DFT results

DFT (r2SCAN) predicts that ZnTiO$_{3}$ (zinc metatitanate) [Cmc2$_{1}$, #36] has a powder d of 6.61 pm/V, a largest d with pump and harmonic polarised alike of 13.6 pm/V and a Miller ratio of 0.073 pm/V. DFT (r2SCAN) predicts that AlGaZnTeSe$_{3}$ [P1, #1] has a powder d of 28.1 pm/V, a largest d with pump and harmonic polarised alike of 42.4 pm/V and a Miller ratio of 0.149 pm/V. DFT (r2SCAN) predicts that Cu2CdSiTe2S2 [C2] has a powder d of 48.5 pm/V, a largest d with pump and harmonic polarised alike of 84.7 pm/V and a Miller ratio of 0.104 pm/V. DFT (r2SCAN) predicts that K2HgSnSe4 [I-42m] has a powder d of 14.4 pm/V, a largest d with pump and harmonic polarised alike of 19.7 pm/V and a Miller ratio of 0.119 pm/V.